Computed values

- ScAl7N8 in Cm, C on Sc's site, an ordered alloy: HSE06 (remark: the host's gap may be too narrow; this method missed its lab check) transition level (+/-) above Ev 4.22 eV, transition level (+/-) below Ec 1.16 eV
- gas-phase dissociative ionization e⁻ + InMeI → InMe + I⁺ + 2 e⁻: ωB97M-V//ωB97X-D3(BJ) (remark: not checked against measurements) thermochemical onset at 0 K 11.91 eV
- surface reaction SiI₂CH₃_ads → CH₃_ads + SiI₂_ads on TaSi₂(10-12), Si termination: optB88-vdW//rev-vdW-DF2 (remark: not checked against measurements) ΔE_rxn (species adsorbed separately) 0.21 eV
- wet-etch step in which H₂SO₄ in water breaks the Si-O bond of the SiO₂ cluster model Si(OH)F₂-OSiH₃, associative mechanism, 3 additional explicit waters, preformed etchant complex at 1 mol/L: r2SCAN-D4/SMD//B3LYP-D4 (remark: this method missed its lab check; in ωB97M-V/SMD it lies below a neighboring minimum, so is no barrier from that side) ΔG of TS2 vs. separated reactants (H transfer, 25 °C) 55.7 kJ mol⁻¹